Computed values

crystal & symmetry & case & theory & isotropic ¹¹B hyperfine coupling constant [MHz] & dipolar hyperfine coupling T of ¹¹B (A∥ = a_iso + 2T) [MHz] & ¹¹B nuclear quadrupole coupling eQV_zz/h [MHz] & atomic spin population (Voronoi partitioning) [electrons] \\
\hline
h-BN & P63/mmc & N on B's site next to interstitial H, at the measured lattice, charge -2, spin 1/2, about C1 symmetry, nucleus: B with 4 N at 1.53 to 1.56 Å, 1.56 Å from the atom with the most spin & DD-PBE0 on HSE06 geometries & -12.8 & 1.99 & 0.74 & 0.000 \\